## MoCo2Pt in I4/mmm
PBEsol results
ρ: 13.58 g/cm³
average nearest-neighbor distance: 2.584 Å
lattice parameter along the a axis: 3.751 Å
unit-cell parameter c: 7.108 Å
mean bond length between the Pt site and its 12 nearest neighbours: 2.606 Å

## Ti3AuIn2 in P4/mmm
rMS-RPBEl results
D(E) averaged from about 0.2 eV below to about 0.2 eV above E_F: 0.870 states/eV per atom

## TaNbVO6 in P4_2nm, No. 102, ferromagnetic (001) planes stacked antiferromagnetically
rSCAN results
largest local magnetic moment (spin contribution): 2.330 μ_B

## CaB2Se4 in I4/m, No. 87
PET-OMAD-S (machine-learned potential) results
volume per atom: 20.9 A^3/atom

## Cu5Rh in P-3m1, No. 164
PBEsol results
volume per atom: 12.0 A^3/atom

## SnTi2ZrS8 in C2/m, No. 12
r2SCAN results
volume per atom: 21.9 A^3/atom

## Al2Cu2NiPtTi2 in P-4m2, No. 115
PBEsol results
compression modulus: 172 GPa

## ordered FeNi6In0.5Ga0.5 in I4/mmm, No. 139
PET-OMat-S (machine-learned potential) results
shear modulus (VRH average): 79.97 GPa
Young's modulus E in the Hill approximation: 208.4 GPa
elastic tensor component C11: 301.1 GPa
elastic tensor component C12: 82.79 GPa
elastic tensor component C13: 145.7 GPa
elastic tensor component C33: 235.2 GPa

## ordered LuMo0.5W0.5N3 in R3, No. 146
HSE06 results
onset energy of strong light absorption (abs. coeff. 10/μm): 2.544 eV
R at 589 nm: 33.56 %
RI at 589 nm: 3.754
optical constant k at λ = 589 nm: 0.000
RI at 193 nm: 2.343
optical constant k at λ = 193 nm: 1.416

## LiH2I in P2_1/m, No. 11, (001) plane strained biaxially by +1.5%
r2SCAN+D3(BJ) results
volume per atom: 19.3 A^3/atom

## Mg4KPAs2 in P4/mmm, No. 123, at 1 GPa
PBEsol results
volume per atom: 23.4 A^3/atom

## NiIrZr2Ge4 in Pm, No. 6, -1.5% uniaxial deformation along [001]
PBEsol results
D(E) averaged from about 0.2 eV below to about 0.2 eV above E_F: 0.358 states/eV per atom
strain energy per atom: 1.619 meV/atom
stress along the uniaxial loading direction (positive for tension): -2.049 GPa

## ordered Si0.5Ge0.5C in P3m1, No. 156, at 2 GPa
mBJ results
hole effective mass (harmonic mean over directions): 0.621 m₀

## Fe3GaAl2 in P4/mmm
PBEsol results
remark: doubtful
D(E) averaged from about 0.2 eV below to about 0.2 eV above E_F: 1.089 states/eV per atom
spin polarization near the Fermi level: -71.20 %
spin-orbit-induced magnetic anisotropy energy (positive for an easy axis): 0.001 meV/atom
MAE per unit volume (positive for easy-axis anisotropy): 0.019 MJ/m³

## Tl5Cu in P4/mmm, No. 123
r2SCAN+SOC results
remark: doubtful: it includes the strain energy of another functional's geometry
ΔH_f: 0.14 eV atom⁻¹

## Co2Pt2Mo3Ta in Fmm2, No. 42
PET-OMat-S (machine-learned potential) results
frequency of the lowest Γ-point optical mode (negative values denote imaginary frequencies): 92.34 cm-1